DFT results

r2SCAN gives NiPdAu5CdIn in P1 a shear modulus of 26 GPa and a Young's modulus of 73 GPa. r2SCAN gives B2O2S in P6_3/mcm an energy of formation of -1.8 eV per atom. r2SCAN predicts that Ac4Al3CrO12 in P4/mmm has an energy of formation of -3.5 eV per atom. HSE06 gives CuIn2PS2 in I-4m2 a calculated band gap of 1.0 eV. HSE06 predicts that Cu2BeSiTe4 in Pc has a calculated least direct gap of 1.63 eV and a calculated band gap with spin-orbit coupling of 1.09 eV. r2SCAN+rVV10 predicts that CaPbN2 in R-3m has a net moment of 0.0 μB per atom. rev-vdW-DF2 predicts that NaPtAsS2 in Pca2_1 has an energy of formation of -0.6 eV per atom. an optimally tuned hybrid with spin-orbit coupling predicts that CuMg23Mo7ReN32 in P1 has a calculated band gap of 2.7 eV. r2SCAN gives NiPt8 in I4/mmm a largest atomic moment of 1.27 μB, a magnetisation of 0.25 T, a size of the spin polarisation at Fermi level of 13 % and a lead of parallel spins over the best other order of 15 meV per magnetic atom. r2SCAN+rVV10 predicts that the (001) surface of BiAsS4 in P21 has an ionization potential of 6.7 eV. r2SCAN+rVV10 predicts that BiZn3O3F5 in Pmn2_1 has a density of 6.37 g/cm³, a cohesive energy of 3.74 eV/atom and a states at Fermi level of 0.019 per eV per atom. TASK predicts that wolframite InTaO4 has a calculated excess of the least direct gap over the band gap in TASK of 0.19 eV. r2SCAN gives Y4Zr3N8 in P4132 a calculated least direct gap of 1.28 eV. an optimally tuned hybrid (PBE-based) gives CaIn2Se4 in R-3m a tuned share of exact exchange at short range of 38.4 % and a spread of the Wannier function that it's tuned on of 2.32 Å². r2SCAN gives BaSc31S32 in P4/mmm a bulk modulus of 102 GPa. r2SCAN+rVV10 predicts that CaZrS3 in R-3 has a net moment of 0.0 μB per atom. HSE06 predicts that K12BiNb3O16 in R3m has a calculated least direct gap of 3.57 eV. r2SCAN+rVV10 gives CuIn2PSe2 in I-4m2 a net moment of 0.0 μB per atom. PBEsol predicts that SrCu6HgIn6O14 in R-3 has a density of 6.57 g/cm³ and an energy above competing phases of 44 meV/atom. r2SCAN+rVV10 predicts that Cd2TeI2 in I-4m2 has a calculated band gap of 2.0 eV. r2SCAN gives Mg15Ti16RuO48 in R3 a volume of 10 Å³ per atom. r2SCAN+rVV10 predicts that Cd2TeS in R3m has an energy of formation of -0.6 eV per atom. r2SCAN+rVV10 predicts that GdCuMg7Hg23Te32 in Cm (remark: the magnetic order is undecided) has a net moment of 0.1 μB per atom. r2SCAN predicts that Ti11Si5 in I422 has a shear modulus of 93 GPa and a Young's modulus of 231 GPa. the study of a defect (r2SCAN, against HSE06's band edges) gives H_i in ordered Mg0.5Zn0.5Te0.5Se0.5 in P3m1 a defect's formation energy in mid-gap, under the growth that favours it of 1.71 eV. r2SCAN gives Zr15WN16 in P-3m1 a density of 7.72 g/cm³, a cohesive energy of 7.12 eV/atom and a states at Fermi level of 0.21 per eV per atom. r2SCAN gives Pd2Be9Zn in P-4m2 a net moment of 0.0 μB per atom. r2SCAN predicts that Chevrel-phase Mo3S4 has a shear modulus of 28 GPa and a Young's modulus of 75 GPa. PBE0 gives EuZr6WO16 in P1 (remark: the magnetic order is undecided) a net moment of 0.3 μB per atom. r2SCAN+U predicts that Ni7Al2O10 in P-1 has a largest atomic moment of 1.67 μB, a magnetisation of 0.00 T and a lead of parallel spins over the best other order of -75 meV per magnetic atom. r2SCAN predicts that the (10-1) surface of Al14P8Te9 in P2_1 has a surface energy of 0.3 J/m². r2SCAN predicts that Ba24ThZr2RuO32 in P4/mmm has a density of 5.66 g/cm³, an energy above competing phases of 71 meV/atom and a cohesive energy of 5.58 eV/atom.